Calculated properties

crystal & symmetry & case & method & remark & result \\
\hline
CaPdCd & Pnma & - & DFT-HSE06 & doubtful: it includes the strain energy of another functional's geometry & formation energy -0.68 eV/atom \\
SrAg₂Te₂ & I4/mmm & neutral Te vacancy defect, 25 atoms per supercell & LDA (VWN) & - & theoretical maximum gap around the Fermi energy 0.944 eV; theoretical energy gap between occupied and unoccupied states 0.944 eV \\
(112̄0) Np₂NSb surface & R3̄m & film thickness 8.3 Å & DFT-PBEsol & doubtful: the result may have an error that comes from the set-up or the analysis & maximum site-projected spin moment 3.072 Bohr magnetons \\
(010) double perovskite La₂NiRuO₆ surface & - & film thickness 8.5 Å & r²SCAN+rVV10 & - & maximum site-projected spin moment 1.624 Bohr magnetons \\
RuCuAl₂ & Fm3̄m & Cd on the Al site, 1 out of 16 & SOGGA & - & substitutional energy 1.64 eV \\
ZrIr₂Pt & P4/mmm & neutral Pt-on-Ir antisite defect, 32-atom simulation cell, with respect to the elemental phases & DFT-PBEsol & - & formation energy -0.43 eV \\
AgCu₂AsSe₃S & Cm & - & OFR2 & doubtful: it includes the strain energy of another functional's geometry & energy of mixing ΔE_mix (reference states: AgCu₂AsS₄ and AgCu₂AsSe₄, both in space group I4̄2m) 2.037 meV per atom \\
(112̄0) CdInSbSe surface & R3m & film thickness 6.7 Å & DFT-HSE06 & - & electron affinity (EA) 3.84 eV \\
Cd₆ZnS₄Se₃ & R3m & neutral Cd vacancy defect (site 4 of 6), 42 atoms per supercell & DFT-PBEsol & doubtful: the moment doesn't fit the electron count, so bands are partly filled on this k-mesh & theoretical maximum gap around the Fermi energy 0.566 eV; theoretical energy gap between occupied and unoccupied states 0.000 eV \\
Ta5Nb2MoC8 & C2/m & - & r²SCAN+D3(BJ) & - & near-Fermi-level density of states (DOS, window half-width ≈ 0.4 eV) 0.319 states/eV per atom \\
(100) Ca₃Ag₂Zn surface & Cmmm & film thickness 5.1 Å & rev-vdW-DF2 & - & theoretical energy gap 0.00 eV \\
(001) Pd₂Au₂AgCu₂ surface & C2/m & film thickness 5.9 Å & BEEF-vdW & - & surface energy γ 1.18 J/m^2 \\
CaMgPd₂Si₂ & P3̄m1 & Au on the Pd site, 1 out of 18 & DFT-PBEsol & - & near-Fermi-level density of states (DOS, window half-width ≈ 0.4 eV) 0.417 states/eV per atom \\
(110) Hf₂ZrNi surface & P4/mmm & film thickness 11.2 Å & DFT-PBEsol & - & work function φ 3.89 eV \\
T′-lanthanum cuprate & - & B on the Cu site, 1 out of 5 & DFT-PBEsol & - & substitutional energy -3.79 eV \\
ScAg₂GaS₄ & I4̄ & - & DFT-PBEsol & - & theoretical maximum gap around the Fermi energy 1.719 eV; theoretical energy gap between occupied and unoccupied states 1.719 eV \\
TaSnSe2 & P-6m2 & (11-20) surface, 10.2 Å film & r²SCAN-L & doubtful: it includes the strain energy of another functional's geometry & surface energy γ 0.77 J/m^2 \\
Ba2Zn2O2SeTe & P3m1 & N substituting for Se, 1 in 4 & DFT-r2SCAN & - & mean distance between the dopant and its 3 nearest neighbours 1.960 Å; lattice volume change on a per-atom basis -1.175 % \\
V₂Al₃ & C2/m & neutral Al vacancy defect (14-fold site), 30 atoms per supercell & DFT-r2SCAN & - & near-Fermi-level density of states (DOS, window half-width ≈ 0.4 eV) 0.549 states/eV per atom \\
Sr2Cu3Al6 & P-62m & (10-10) surface, 20.1 Å film & v2-sregTM & - & work function φ 3.04 eV \\
Ag2Cu & P4/nmm & (001) surface, 11.1 Å film & DFT-r2SCAN & - & ⟨d_NN⟩ 2.672 Å; vertical distance between the film's topmost and bottommost nuclei 8.935 Å; minimum interatomic distance 2.447 Å \\
Fr₂TaOCl₅ & I4mm & - & DFT-HSE06 & - & lattice parameter a 7.309 Å; c lattice constant 11.22 Å; ρ 4.544 g/cm^3; ⟨d_NN⟩ 2.566 Å; minimum interatomic distance 1.730 Å \\
CsBaTeF & P4/nmm & - & DFT (LDA) & - & mean atomic volume 31.2 Å³ per atom \\
CoPtSe₄ & P2/m & - & r²SCAN+rVV10 & - & mean interlayer d-spacing 5.011 Å \\
(100) Ta₈Pt surface & I4/mmm & film thickness 9.6 Å & DFT-PBEsol & - & surface energy γ 3.39 J/m^2 \\
CsIF₆ (cesium hexafluoroiodate(V)) & R3̄ & (112̄0) surface, film thickness 8.1 Å & AM05 & - & valence band maximum below the vacuum level 7.48 eV \\
MnPd7 & Fm-3m & neutral Pd vacancy (next to 12 Pd), 32-atom cell, Pd-rich & PET-OMat-S (machine-learned potential) & not the ground state & formation energy 1.43 eV \\
(101̄0) MgSn₅ surface & P6̄2m & film thickness 14.8 Å & rev-vdW-DF2 & doubtful: it includes the strain energy of another functional's geometry & surface energy γ 0.37 J/m^2 \\
Ga₂BN₂As & Imm2 & - & DFT-HSE06 & - & θ_D from elastic constants 623.3 K \\
theta-Al2O3 & C2/m & neutral Al vacancy (4-fold site), 30-atom cell, O-rich & PBEsol+D3(BJ) & doubtful: it includes the strain energy of another functional's geometry & formation energy 4.77 eV \\
UPt₂Sn & P6₃/mmc & - & DFT-r2SCAN & - & magnetic moment 0.44 μB/atom \\
(010) MgZn₃SeTe₃ surface & Cm & film thickness 6.4 Å & DFT-HSE06 & - & theoretical lowest direct band-gap energy E_dir 3.014 eV \\